Calculations on Mg2PbZnTe4 (R3m) with PBE yield a mh* (harmonic average over directions) of 0.937 m_e.
With r2SCAN, we obtain for Ge2N2O (Cmc21) (-0.5% uniaxial strain along [001]) a mh* (harmonic average over directions) of 1.445 m_e, a strain energy per atom of 0.240 meV atom⁻¹ and a uniaxial stress σ (positive in tension) of -1.249 GPa.
With LAK, we obtain for Ti5Pt5Ge3Si2 (R3m) a mh* (harmonic average over directions) of 0.637 m_e.
With r2SCAN+D3(BJ), we obtain for Ga2TeSe (P-6m2) a mh* (harmonic average over directions) of 0.228 m_e, an arithmetic mean of the Voigt and Reuss shear moduli of 18.28 GPa, a Hill-averaged Young's modulus of 45.05 GPa, a C11 of 90.19 GPa and a C12 of 23.48 GPa.
With PBE, we obtain for Y2GeSnO7 (Cm) (-1.5% biaxial strain in the (010) plane) (remark: doubtful) a mh* (harmonic average over directions) of 2.351 m_e.
With r2SCAN, we obtain for Ca4IBr7 (Cm) a mh* (harmonic average over directions) of 1.687 m_e.
Calculations on Al2SbAs (P-4m2) with LDA yield a mh* (harmonic average over directions) of 0.212 m_e, an arithmetic mean of the Voigt and Reuss shear moduli of 33.98 GPa, a Hill-averaged Young's modulus of 86.70 GPa, a C11 of 117.2 GPa and a C12 of 28.35 GPa.
With PBE, we obtain for LaSc2In2N5 (R3m) a mh* (harmonic average over directions) of 0.615 m_e.
With GLLB-SC, we obtain for ScGaO3 (R3c) (remark: doubtful) a mh* (harmonic average over directions) of 1.532 m_e.
With MS2, we obtain for CaPbTi2O6 (I-42m) (remark: doubtful) a mh* (harmonic average over directions) of 0.976 m_e.
Calculations on Y3GeN3O2 (Fmm2) (+0.75% biaxial strain in the (001) plane) with PBEsol yield a mh* (harmonic average over directions) of 0.955 m_e, a strain energy per atom of 1.290 meV atom⁻¹ and an average in-plane normal stress (+ tensile, − compressive) of 2.401 GPa.
Calculations on RbLiSO (P3m1) with AM05 yield a mh* (harmonic average over directions) of 2.571 m_e.
Calculations on KBe2BO3F2 (R32) (+1.6% uniaxial strain along [11-20]) with PBEsol (remark: doubtful) yield a mh* (harmonic average over directions) of 2.895 m_e.
With PW91, we obtain for Li2TaNbO6 (C2) (+2% uniaxial strain along [001]) (remark: doubtful) a mh* (harmonic average over directions) of 1.540 m_e.
Calculations on GaAl2Sb2As (Cm) with PBE+D3(BJ) yield a mh* (harmonic average over directions) of 0.136 m_e.
Calculations on In3GaSe3S (P3m1) (at 8 GPa) with LDA yield a mh* (harmonic average over directions) of 0.316 m_e.